[DFT-r2SCAN] ordered Sc0.75Al0.25N (#221): softest optical mode frequency at q = 0 (negative if unstable) = -132.8 cm^-1